Ru(EtCp)2 adsorbed on bare monoclinic HfO2(-111), molecular adsorbate, areal density 0.76 nm⁻² / HSE06-D3//r2SCAN+rVV10 (remark: not checked against measurements) / adsorption energy (negative if bound) -1.42 eV
dissociation of adsorbed CH₂CHCH into CHCHCH* and H* on Si-terminated NiSi₂(111) / harmonic transition-state theory on r2SCAN+rVV10//rev-vdW-DF2 (remark: the same calculation in rev-vdW-DF2 missed its lab check on barriers) / base-10 logarithm of the forward reaction rate constant in s⁻¹ at 200 °C 1.5 / base-10 logarithm of the forward reaction rate constant in s⁻¹ at 300 °C 3.5 / base-10 logarithm of the forward reaction rate constant in s⁻¹ at 400 °C 4.9 / log10 of the reverse rate constant in s⁻¹ at 300 °C, per site at unit coverages 5.2
clean molybdenum (110) surface, 3-hexyne adsorbed, lateral cell area 1.12 nm², under 10 Pa of gas / transition-state theory on r2SCAN+rVV10 / log10(equilibrium coverage) of the molecularly adsorbed species at 250 °C, as a fraction of sites and with reactions neglected 0.0
gaseous Ti(NH2)2, name: diamidotitanium / CCSD(T)//ωB97X-D3(BJ) (remark: not checked against measurements; spin-contaminated) / vertical first electron affinity 0.46 eV / AEA 0.53 eV / vertical detachment energy of the anion 0.53 eV
solid In(acac)(Me)2, 2 formula units per primitive cell of the P1̄ molecular crystal / r2SCAN+rVV10//rev-vdW-DF2 (remark: the same calculation in rev-vdW-DF2 missed its lab check on differences between like compounds; melting and decomposition are ignored) / log10 of the vapor pressure in Pa at 0 °C -2.7 / log10 of the vapor pressure in Pa at 25 °C -1.1 / log10 of the vapor pressure in Pa at 50 °C 0.3 / log10 of the vapor pressure in Pa at 100 °C 2.5 / sublimation point at 1 Torr 365 K
gaseous Zn(OiPr)⁺, cation of: isopropoxozinc / ωB97M-V//ωB97X-D3(BJ) (remark: the ion is at best metastable) / multiplicity of the most stable spin state 1
tetragonal (P42/nmc) Hf₀.₅Zr₀.₅O₂:Sr with Sr at a cation-site fraction of 6.25% and compensating V_O at an O-site fraction of 3.12%, lattice-matched to the polar phase's (001) plane under -2% biaxial strain, own minimum-energy orientation, cation disorder from a single Hf₁₅Zr₁₅Sr₂O₆₂ SQS / DFT (LDA) (remark: the same calculation in r2SCAN+rVV10 missed its lab check; the tetragonal cell is distorted, and is tetragonal only on average) / tr(ε^S)/3 (static, relative) 29.7 / out-of-plane static dielectric constant at fixed strain, with the fourfold axis along the film normal 26.3 / lowest principal low-frequency permittivity at constant strain, electronic plus ionic 23.9 / middle principal static relative permittivity at fixed strain 27.7 / largest principal static dielectric constant at fixed strain 37.5
surface reaction chain-C6(ads) → CCCC(ads) + C2(ads) on the (110) surface of NiAl terminated by Al and Ni, chain-C6: a chain of bare carbon atoms / RPBE//rev-vdW-DF2 / activation energy from the adsorbed reactant 1.53 eV
amorphous SiBCN with 8 at.% H (Si₂₈B₂₄N₅₄C₈H₁₀ model), one CH4 molecule, passing through a ring of 7 Si, 2 B and 9 N at one cell's bottleneck, centered 1.58 Å from the nearest atom of the glass before gas insertion, closest approach H to H 1.57 Å / r2SCAN+rVV10 (remark: the glass is a bond-switching model; for the intact gas, which may also react with the glass) / jump distance 1.5 Å / net displacement of the most displaced host atom in the barrier-crossing event 0.2 Å / barrier height of that single hop above the higher of its two minima, at coarser numerical settings 0.01 eV / E_m of that single hop from its lower-energy site (coarser settings) 0.16 eV
wurtzite-type Al₀.₇₅Sc₀.₂₅N with lanthanum substituted on 8.33% of the cation sites, film orientation (0001), biaxial strain +1%, one Al₃₂Sc₁₂La₄N₄₈ SQS, switching path: uniform, via layered hexagonal / r2SCAN+rVV10 / average anion displacement during polarization switching, measured against the cations 1.048 Å / effective charge of an anion over its travel -3.02 e
clean CoSi₂(111) surface with Si–Co–Si trilayer termination, surface Si atom (bonded to 3 Co and 3 Si, and to S of the adsorbate; level with the adsorbate-free surface's top heavy atom) beside reacted H2S (split into SH (on Co and Si) and H (on Co)), adsorbed at an areal density of 0.91/nm² / r2SCAN+rVV10 (remark: other products may be lower) / minimum bond distance r_min(Si–Co) 2.22 Å / maximum Si–Co bond length 2.32 Å / shortest Si–Si bond length 2.58 Å / longest Si–Si bond 2.59 Å / r(Si_surf–S_ads) 2.21 Å
zinc-blende gallium monoarsenide in F4̄3m, no. 216, P_As center, neutral, defect concentration 1 × 10²⁰ cm⁻³ / PBEsol (partly with r2SCAN force constants) + T-matrix and Boltzmann transport (remark: the same calculation in r2SCAN missed its lab check) / phonon thermal conductivity degradation (T = 300 K) 10 % / defect-induced thermal resistivity at 300 K 3.2 m K/kW
B–K pair (neutral atoms, isolated), lowest state found, E(AB) − E(A) − E(B) / scalar-relativistic MP2 (remark: not checked against measurements) / interaction energy at a separation of 0.07 Å 12162.5 eV / interaction energy at a separation of 0.1 Å 7206.0 eV / interaction energy at a separation of 0.125 Å 5079.8 eV / interaction energy at a separation of 0.15 Å 3773.1 eV / interaction energy at a separation of 0.2 Å 2290.5 eV / interaction energy at a separation of 0.25 Å 1482.0 eV
low-density amorphous structure of InGaZnO₄ at 5.24 grams per cubic centimetre, Ga atom (bonded to 4 O; 3.91 Å from the defect) at interstitial H (charge -1; as H on metal; nearest metals Zn at 1.6 Å, Zn at 1.8 Å, Zn at 3.3 Å, Ga at 3.4 Å and Ga at 3.7 Å) / HSE06 on r2SCAN geometries (remark: such values missed their lab check; a learned potential made the glass; usually not the lowest form at this charge) / C_Q(⁷¹Ga) 21.2 MHz
diamond cubic Si in Fd-3m, B on Si's site next to Ga on Si's site, charge -1, spin 1/2, about C3v symmetry, nucleus: Ga with 1 B at 2.32 Å and 3 Si at 2.42 to 2.43 Å, part of the defect, 2.32 Å from the atom with the most spin / DD-PBE0 on HSE06 geometries (remark: probably depends on the cell's size) / N↑ − N↓ in the atom's Voronoi cell 0.084 electrons
pre-reaction complex of the gas-phase insertion NbI₅ + SiF₂ → Nb(SiF₂I)I₄, spin singlet / ωB97X-D3(BJ) / S_rel (298 K, 1 bar, separated reactants as zero) -161.7 J/(mol K) / length of the additional Nb-F bond between the two reactants 2.31 Å / MBO of the extra Nb–F bond between the two reactants 0.23 / net Hirshfeld charge on the first reactant moiety 0.13 e